the study of adsorption in the RPA (on RPBE's orbitals and structures) gives the (001) surface of Ba2Ag4Cd5 (Fmmm) a RPA site-preference energy of CO (top minus best other site) of -0.34 eV.